Calculations on BIn2Ir2 (#12) with HSE12s+SOC yield a volume of 15.7 Å3/atom.

With MS-PBEl, we obtain for Li2Nb2Se3S (P3m1) a m_e* of 0.54 m_0.

Calculations on BaGaSr2 (#99) with GGA-PBEsol yield a ρ × λ (directional average) of 30.88 10⁻¹⁶ Ω m², a basal-plane resistivity scaling figure of merit (ρ_0λ) of 27.45 10⁻¹⁶ Ω m², a ρλ along the c-axis of 41.13 10⁻¹⁶ Ω m², a ν_H of 0.225, an isotropic aggregate V_P of 2.909 km/s and a transverse sound velocity v_t of the polycrystalline aggregate of 1.732 km/s.

With r²SCAN, we obtain for AuCaCuLa (#216) a theoretical density of 7.527 g/cm³, an average distance from each atom to its closest neighbor of 3.158 Å, a cell length a of 7.293 Å and a mean Cu-site bond distance (CN = 8) of 3.158 Å.

Calculations on Na2LaTlI6 (R3) with vdW-DF yield a formation energy of -1.62 eV atom⁻¹.

With HSE12, we obtain for AsCdGaS (#160) (biaxial ε_∥ = -2%, (0001) plane) a computed direct gap E_g,dir of 1.755 eV.

With GGA-PBEsol, we obtain for La2LiO2S4Ta (#1) a static relative permittivity of 23.9.

With GGA-PBEsol, we obtain for InPt2Ti (#123) (remark: without LO-TO splitting) a highest phonon wavenumber at q = 0 (without LO–TO splitting) of 270 1/cm.

With mBEEF, we obtain for GaMo6Sb (#200) a volume of 15.5 Å3/atom.

With GFN1-xTB (tight binding), we obtain for Al3As2P (#119) a K_0 of 68 GPa.

With HISS, we obtain for BeBi4CdGe2 (#82) a volume of 30.7 Å3/atom.

Calculations on AlF6Sb (#12) with GGA-PBEsol yield a static relative permittivity of 9.9.